Calculated properties

Calculations on Ar trapped at a vacancy of Ti in Ti2AlC [P63/mmc] with r2SCAN+rVV10 on rescaled r2SCAN geometries (remark: not checked against measurements; the lone vacancy reconstructs, with one Al atom moved from its own site to a site of Ti) yield a base-10 logarithm of the number of vacancies per host atom needed to bind half of the argon atoms at 100 °C of -53.6, a base-10 logarithm of the number of vacancies per host atom needed to bind half of the argon atoms at 400 °C of -30.2 and a base-10 logarithm of the number of vacancies per host atom needed to bind half of the argon atoms at 800 °C of -19.3.
Calculations on an interstitial Pt atom ($\mathrm{Pt_{i}}$) in ZB gallium arsenide (charge +1, spin 1/2, about C1 symmetry, nucleus: Ga with 4 As at 2.41 to 2.75 Å and 1 Pt at 2.49 Å, 2.75 Å from the atom with the most spin) with HSE06 hybrid DFT yield a ∫(ρ↑ − ρ↓) dV over the atom's Voronoi cell of 0.004 electrons, an atomic s spin population ρ$_s$ (PAW sphere) of -0.003 electrons, a p contribution to the site's PAW-sphere spin magnetisation of -0.010 electrons and a d-orbital spin population in the atom's PAW sphere of 0.010 electrons.
With harmonic transition-state theory on optB88-vdW//rev-vdW-DF2, we obtain for SiF$_4$* → SiF$_3$* + F* on Si-terminated Mo$_3$Si(110) with 14.8 F nm⁻² preadsorbed (in-plane cell area 1.35 nm²) (remark: the same calculation in rev-vdW-DF2 missed its lab check on clean surfaces' barriers; the layer has a lower arrangement that the search missed; the barrier may be too high, as the path starts above the reactants' lowest state; the surface itself rearranges; counts from the reactant's rearranged layer; the top may be too high, as its layer is in a higher form than the reactant's; may include a further rebuilding of the surface) a log10(reaction probability per collision from the gas) at 300 °C, site blocking by the layer ignored of -23.6.
With HSE06 on r2SCAN+rVV10 geometries, we obtain for co-substituted layered hexagonal Al$_{0.75}$Sc$_{0.25}$N (no buckling allowed) with Ca at a cation fraction of 2.08% and O at an anion fraction of 2.08% (no applied stress, one SQS realization with cell contents Al$_{35}$Sc$_{12}$CaN$_{47}$O) (remark: not checked against measurements) a VBM relative to wurtzite, aligned at the anions of 1.16 eV and a CBM relative to wurtzite CBM (aligned at the anions) of -0.37 eV.
Calculations on an O vacancy with two H 2.4 and 2.7 Å away (charge +1; as H2; the missing O was bonded to 1 In, 1 Ga and 1 Zn; the metals nearest to the vacant site are Ga at 2.0 Å, Zn at 2.0 Å, In at 2.9 Å, Ga at 3.1 Å and Ga at 3.2 Å) in In-Ga-Zn oxide (amorphous, 1:2:1 metal atomic ratio) with LAK on r2SCAN geometries (remark: not checked against measurements; a learned potential made the glass; this form is never the stable one in HSE06) yield an overall ESR hyperfine broadening from In, Ga and H nuclei (standard deviation σ) of 83.6 mT, a standard deviation of the complete electron paramagnetic resonance line shape from hyperfine coupling to all indium, gallium and hydrogen nuclei but the single largest contributor of 10.2 mT and a spin delocalization (participation ratio, fraction of the ~170-atom cell) of 0.034.
Calculations on a surface O atom (bonded to H and Zn, and to Ga of the adsorbate; 0.4 Å above the adsorbate-free surface's top heavy atom) beside the adsorbed product of the step O-H* + O-GaMe2* → (O)2GaMe* + CH4 (earlier: GaMe3 binds at O-H and loses Me as CH4) on hydroxylated (0001) slab of wurtzite ZnO (bridging OH: 5.6 nm⁻²) (areal coverage of 0.92 per square nanometer) with r2SCAN ΔSCF on r2SCAN+rVV10 geometries (remark: its lab check passed, but had no case like this; the slab has an unscreened polarization field; the slab's own field lowers the top's lines by roughly 0.2 eV against the substrate's; the product may have lower forms) yield an O 1s binding energy (referenced to the vacuum level of the adsorbate-free surface, calibrated to one measured line) of 534.71 eV, an O 1s binding energy shift relative to the substrate peak of 1.43 eV and an O 1s CLS in the initial-state approximation, relative to the substrate peak of 0.38 eV.
With binary-encounter-Bethe (BEB) theory on G0W0 levels//ωB97X-D3(BJ), we obtain for gaseous Ir(CO)(N2) (name: carbonyl(dinitrogen)iridium) (remark: not checked against measurements) a maximum total electron-impact ionization cross section of 13.5 Å² and an incident electron energy at maximum ionization cross section of 78 eV.
Calculations on the reaction Al* + 3 F* + 3 HBr(g) → Al vacancy + AlBr3(g) + 3 HF(g) at a top Al atom (originally bonded to 5 F) on (11$\bar{2}$0) face of alpha-AlF$_3$ (surface area of 1.39 nm² per cell) with RPBE//r2SCAN+rVV10 (remark: r2SCAN+rVV10 missed its lab check on which materials etch) yield an overall reaction energy per removed atom of 2.83 eV.
With r2SCAN+rVV10, we obtain for tetragonal P42/nmc ZrO$_2$ co-doped with Sc on 6.25% of cation sites and H on 3.12% of anion sites (no applied stress, one SQS realization with cell contents Zr$_{30}$Sc$_2$O$_{62}$H$_2$) (remark: not checked against measurements) a computed band gap E$_g$ (counting any defect levels) of 4.35 eV.
Calculations on intergranular diffusion of H along the Σ5 (210)[001] symmetrical tilt boundary in fcc Ir with r2SCAN meta-GGA (remark: this method missed its lab check) yield an energy of substitutional H relative to the lowest-energy H configuration there of 0.92 eV and a ΔE(H_i) relative to the most stable H state there of 0.00 eV.
With r2SCAN+rVV10, we obtain for the reaction Si-O + NH3 → Si-NH2 + H-O of one molecule with one Si-O bond in amorphous Y2Si2O7 (at one 1.64 Å bond picked as typical, with the attacked Si bonded to 4 O, and the leaving O to 2 Si and 1 Y at angles of 101° and 121° to the bond, at the transition state) (remark: a learned potential made the glass; other bonds change too; the highest of 2 saddles) a d(Si–O) between the attacked and leaving atoms of 2.33 angstrom, a Si–N_mol distance at the attacked Si of 1.83 angstrom, a distance d(N–H) between the molecule's N and the H being transferred of 1.07 angstrom and a distance between the leaving-group oxygen and the transferring hydrogen of 2.27 angstrom.
With DD-r2SCAN, we obtain for a Si–vacancy defect pair (SiAs–VB) in cubic boron arsenide [F$\bar{4}$3m, no. 216] (energetically preferred configuration in each charge state) (remark: not checked against measurements) a (0/−) level relative to the valence band maximum of 0.64 eV, a pressure coefficient of ε(0/-1) − E$_V$ of -9 meV/GPa and a pressure derivative of the (0/-1) level depth below the conduction-band minimum of 3 meV/GPa.
With HSE06 hybrid DFT, we obtain for a La–Mg defect pair (LaAl–MgAl) in sapphire (aluminum oxide) (charge 0, spin 1/2, about C1 symmetry, nucleus: La with 10 O at 2.14 to 3.01 Å, part of the defect, 4.1 Å from the atom with the most spin) (remark: the isotropic part lacks core polarization) a smallest-magnitude principal value of the HFC tensor A(¹³⁹La) of 7.38 MHz, an intermediate-magnitude principal value of the ¹³⁹La hyperfine tensor of 8.00 MHz and a largest-magnitude principal value of the ¹³⁹La hyperfine tensor of 173 MHz.
Calculations on SiHF$_3$ adsorbed on the Rh(100) surface with optB88-vdW//rev-vdW-DF2 (remark: the same calculation in rev-vdW-DF2 missed its lab check on binding energies; some starts fell apart, so it may be short-lived) yield a harmonic Gibbs free energy of adsorption at 10 Pa and 200 °C of 0.80 eV, a harmonic Gibbs free energy of adsorption at 10 Pa and 300 °C of 1.01 eV and a harmonic Gibbs free energy of adsorption at 10 Pa and 400 °C of 1.22 eV.
With optB86b-vdW, we obtain for an antiparallel bilayer of H-WTe2 on PtS2 sliding from AbC AcA to AbC BaB stacking (stacking order: bottom → top, anions: uppercase, in-plane lattices: strained to match) (remark: not checked against measurements) an a-axis lattice constant of 3.535 angstrom, a Δ(V$_{vac}$,top − V$_{vac}$,bottom) of -196.6 mV and a switchable vertical polarization in 2D (half the absolute difference in areal dipole density between the two states) of 0.871 pC/m.
With r2SCAN with half a core hole, we obtain for an O atom (neighbours Ga at 1.84 Å (which has 4 O), In at 2.11 Å (6 O), In at 2.14 Å (5 O); 2.73 Å from the defect) at an O vacancy (charge 0; the missing O was bonded to 1 In and 2 Ga; nearest metals In at 1.7 Å, Ga at 1.8 Å, Ga at 2.6 Å, Ga at 3.1 Å and In at 3.8 Å) in In-Ga-Zn oxide (amorphous, 3:2:1 metal atomic ratio) (remark: such values missed their lab check; a learned potential made the glass) an E$_{onset}$(with defect) − E$_{onset}$(without defect) for the same atom's O K-edge absorption of 0.16 eV and a shift of the intensity-weighted mean energy of the O K-edge absorption vs. the same atom with the defect absent of -0.20 eV.